| compound | space group | system | theory | remark | result |
|---|---|---|---|---|---|
| Au3Ni8Sc | R3m | neutral Au vacancy (next to 1 Au, 12 Ni and 3 Sc), 36-atom host supercell, chemical potentials taken from the elemental phases | PET-OMat-S (machine-learned potential) | - | defect formation energy 2.09 eV |
| tolovkite (IrSbS) | P213 | - | r2SCAN meta-GGA | doubtful | mean electron mass 1.04 m_e |
| Sr2Pt6BP | R-3m | neutral P interstitial, 30-atom cell, from the pure elements | r2SCAN meta-GGA | - | defect formation energy 0.64 eV |
| Ti3MgC | Pm-3m | Cu substitutional on Mg, 1-in-7 replacement | DFT (PBEsol) | - | density of states within about 0.4 eV of the Fermi level 0.667 states/eV per atom |
| NiRh8 (110) surface | I4/mmm | thickness t = 16.9 Å | r²SCAN+rVV10 | - | surface energy 2.98 J/m2 |
| FeVO4 | Imma | As substituting for O (next to 1 V), 1 in 16 | r2SCAN meta-GGA | - | calculated gap between filled and empty levels 0.065 eV |
| Bi2BaF12 | P-1 | - | DSH | - | calculated gap between filled and empty levels 8.018 eV |
| Mg2GeSiO6 | P21/c | (010) surface, 10.1 Å film | PBEsol+D3(BJ) | - | ionization energy 6.16 eV |
| CdZn11S2Se10 | R3 | large pair separation | r²SCAN+SOC | doubtful: it includes the strain energy of another functional's geometry | interaction energy of the pair (negative for attraction) 0.050 eV |
| ZnLi2Si | F-43m | - | HSE06 hybrid DFT | - | calculated smallest direct gap 1.699 eV |
| TaIr4Al5 | P4/mmm | (101) surface, 8.7 Å film | DFT (PBEsol) | - | surface energy 2.82 J/m2 |
| Pb4SSeTe2 | R-3m | neutral Pb vacancy (next to 3 Se and 3 Te), 32-site supercell | HSE06 hybrid DFT | - | calculated widest gap near the Fermi level 0.917 eV; calculated gap between filled and empty levels 0.000 eV |
| Pt4Ta (110) surface | I4/m | thickness t = 13.3 Å | HSE06 hybrid DFT | - | work function 4.89 eV |
| In9Au3SrBa2 | Fmm2 | - | HSE06 hybrid DFT | doubtful: it includes the strain energy of another functional's geometry | energy of formation -0.53 eV/atom |
| AuBa2S3 | C2/m | Cu substitutional on Au, 1-in-5 replacement | DFT (PBEsol) | - | substitution energy -0.02 eV |
| Al4PtGdGe2 | C2/m | - | DFT (PBEsol) | - | net moment 0.87 μB/atom |